Calculated properties

SnGaTi₄ (C2/m, No. 12) by r2SCAN => CIELAB lightness L* 78, colour parameter a* 0.00, CIELAB b* 1, C*ab 1
Bi₂Zr (I4/mcm, No. 140) by r2SCAN+rVV10 => CIELAB lightness L* 80, colour parameter a* 1, CIELAB b* 2, C*ab 2
In₂AuBa₂ (Amm2, No. 38) by r2SCAN => CIELAB lightness L* 74, colour parameter a* 1, CIELAB b* 4, C*ab 4
Zn₅TiZr₂ (I4/mmm, No. 139) by r2SCAN => CIELAB lightness L* 77, colour parameter a* 2, CIELAB b* 2, C*ab 3
CaCu4As2 (R-3m) by r2SCAN => CIELAB lightness L* 76, colour parameter a* -2, CIELAB b* 6, C*ab 6
Cr3N2 (R-3c) by r2SCAN => CIELAB lightness L* 78, colour parameter a* -1, CIELAB b* 4, C*ab 4
Ni3Se4 (R-3m) by r2SCAN+rVV10 => CIELAB lightness L* 84, colour parameter a* 1, CIELAB b* 8, C*ab 8
alpha-tetragonal boron by r2SCAN => CIELAB lightness L* 51, colour parameter a* 15, CIELAB b* -8, C*ab 17